Computed values

Task: estimate the N12 result for InPO₄ (indium orthophosphate) (space group No. 82).
Answer: heat of formation -2.0 eV/atom

Q: What does DFT (PBEsol) give for NaCaMgInBr₆ (space group No. 146)?
A: The bulk elastic modulus is 25 GPa.

Task: estimate the r2SCAN meta-GGA result for TiCoGe (space group P-62m) (-3.6% uniaxial strain along [11-20]).
Answer: calculated energy gap 0.0 eV

Task: estimate the MACE-MPA-0 (machine-learned potential) result for SrPtSeO6 (space group P312).
Answer: isotropic shear modulus μ (Hill approximation) 43.96 GPa, Hill-averaged Young's modulus 114.4 GPa, elastic modulus C11 212.1 GPa, elastic modulus C12 87.96 GPa, elastic modulus C13 52.02 GPa and elastic modulus C33 112.8 GPa

Q: What does rMS-RPBEl give for InNbO4 (space group Pnc2) (+1.2% biaxial strain in the (001) plane)?
A: The ΔE vs. the undeformed cell is 2.669 meV per atom and the half-trace of the in-plane stress tensor (compression negative) is 3.213 GPa.

Task: estimate the DFT-LDA result for WRh₃ (space group No. 194).
Answer: density of states within about 0.4 eV of the Fermi energy 0.690 states/eV per atom

Q: What does r2SCAN meta-GGA give for AuAlTe₂ (space group No. 122)?
A: The lattice parameter a is 6.264 Å, the c-axis lattice parameter is 12.24 Å, the mass per unit volume is 6.627 g/cm³ and the average nearest-neighbor distance is 2.668 Å.

Task: estimate the vdW-DF3-opt2 result for Sc₄Au₃Cd (space group No. 166) (at a pressure of 3 GPa).
Answer: volume 19 Å3/atom